Computed values

* Sr5Au2Sn intermetallic [#140]: r2SCAN (remark: metallic, and in good metals electrons carry most of the heat) B/G ratio 2.18, P-wave velocity VP 2.95 km/s, transverse sound velocity 1.58 km/s, average speed of sound 1.76 km/s, Debye characteristic temperature 161 K, κ_min 0.32 W/mK
* VFeCoRh intermetallic [#119]: r2SCAN ΔHf -0.17 eV atom⁻¹
* LaCeCu2Ge2 (lanthanum cerium copper germanide) [#164]: r2SCAN optical dielectric constant (real part, 633 nm) 1.7, imaginary part of the dielectric function at 633 nm 15
* Cs2RbKV2O7 [#12]: r2SCAN V–O nearest-neighbor distance 1.69 Å, Rb–O nearest-neighbor distance 2.79 Å, K–O nearest-neighbor distance 2.83 Å, Cs–O nearest-neighbor distance 2.97 Å